compound  symmetry  method  result
RbMgIn2Cl5  Immm  r2SCAN+rVV10 shifted to the HSE06 gap  refractive index extrapolated to infinite wavelength 1.89; high-frequency dielectric constant 3.58; index of refraction at 589 nm 1.96; Δn (long-wavelength limit) 0.068; birefringence at 589 nm 0.076; Abbe coefficient 19
Fr2MoCl6  Fm-3m  r2SCAN+U+rVV10  ΔEf -1.72 eV/atom